Computed values

Si dangling bond (backed by two O and one Si) with added Cl near the interface of SiO2 on Si(110), 1.4 Å into the amorphous SiO2 from interface 1; DFT (r2SCAN) (remark: one site in one model; shallow levels aren't counted; a lower structure may be missing); stable charge q for EV ≤ EF ≤ EC of Si 0.00 e
Si dangling bond (backed by two Si and one O) with added F near the interface of HfO2/SiO2 on Si(001) (model 2), 0.6 Å into the Si from interface 4, the lower (001) face of Si against SiO2; HISS (remark: one site in one model; shallow levels aren't counted; a lower structure may be missing); stable charge q for EV ≤ EF ≤ EC of Si 0.00 e